According to GGA-PBE, AlGaCO (R3m) (20 GPa) has a lowest zone-centre optic mode frequency (negative when imaginary) of 144.0 cm⁻¹.
At the PET-OMat-S (machine-learned potential) level, InGaAlAs3 (P3m1) shows a lowest zone-centre optic mode frequency (negative when imaginary) of 44.07 cm⁻¹.
At the PET-OMat-S (machine-learned potential) level, Co3Ni2Si10 (Immm) shows a lowest zone-centre optic mode frequency (negative when imaginary) of 90.34 cm⁻¹.
At the MACE-MPA-0 (machine-learned potential) level, Co7Rh (Amm2) shows a lowest zone-centre optic mode frequency (negative when imaginary) of 120.2 cm⁻¹.
According to r²SCAN, ordered Hf0.5Zr0.5N (P4/mmm) (under uniaxial strain of -2% in the [100] direction) has a lowest zone-centre optic mode frequency (negative when imaginary) of 176.1 cm⁻¹.
According to PET-MAD-S 1.6 (machine-learned potential), ZrCuSi2 (P4/nmm) has a lowest zone-centre optic mode frequency (negative when imaginary) of 142.9 cm⁻¹.
According to GGA-PBEsol, Ba2ZrTiO6 (P4/mmm) (+1% biaxial strain in the (100) plane, other dimensions held) has a lowest zone-centre optic mode frequency (negative when imaginary) of -310.0 cm⁻¹.
At the PBE+D3(BJ) level, SnPt2S6 (P-31m) (-1% biaxial strain in the (0001) plane) shows a lowest zone-centre optic mode frequency (negative when imaginary) of 79.06 cm⁻¹.
According to GGA-PBE, ScIn2GaO6 (R3) (-1.2% isotropic strain within the (0001) plane) has a lowest zone-centre optic mode frequency (negative when imaginary) of 128.8 cm⁻¹.
At the MACE-MPA-0 (machine-learned potential) level, La2CuGa (P4/mmm) shows a lowest zone-centre optic mode frequency (negative when imaginary) of 58.77 cm⁻¹.
According to PET-OMat-S (machine-learned potential), purple plague (Al2Au) has a lowest zone-centre optic mode frequency (negative when imaginary) of 202.9 cm⁻¹.
According to PET-MAD-S 1.6 (machine-learned potential), ordered TiSi0.5Ge0.5 (Pmma) (remark: doubtful: it relaxed to a cell whose proportions differ from the given one's by over 8%) has a lowest zone-centre optic mode frequency (negative when imaginary) of 86.46 cm⁻¹.